First-principles data

When the gas-phase dissociative ionization e⁻ + HfS → Hf⁺ + S + 2 e⁻ is calculated with B2GP-PLYP-D3(BJ)//ωB97X-D3(BJ) (remark: not checked against measurements; includes a large, rough spin-orbit shift; an atom's spin-orbit lowering may be too small), the thermodynamic threshold energy at 0 K is 12.59 eV.
We ran CCSD(T)//ωB97X-D3(BJ) on electron-attachment-induced dissociation of gaseous BeS into S⁻ and a neutral beryllium atom (remark: not checked against measurements) and found that its thermodynamic threshold energy at 0 K is 1.14 eV.